LuCoC (P42/mmc, No. 131), (103) face, outermost layer a half-occupied layer of Co, subsurface Lu | r²SCAN | outward relaxation of surface Co atoms relative to the slab center: -0.31 angstrom
Aurivillius-phase SBT (Cmc21, No. 36), (110) face, outermost layer O, subsurface BiO and TaO | r²SCAN | outward relaxation of surface O atoms relative to the slab center: -0.32 angstrom